At the HSE06 level, Au on C's site in 3C-SiC [F-43m] shows a minimum Au–Si interatomic distance in charge state +3 of 2.32 Å, a magnitude of the Au displacement from its lattice site for defect charge +3 of 0.01 Å, a minimum Au–Si interatomic distance in charge state +2 of 2.29 Å, a magnitude of the Au displacement from its lattice site for defect charge +2 of 0.14 Å, a minimum Au–Si interatomic distance in charge state +1 of 2.29 Å and a magnitude of the Au displacement from its lattice site for defect charge +1 of 0.29 Å.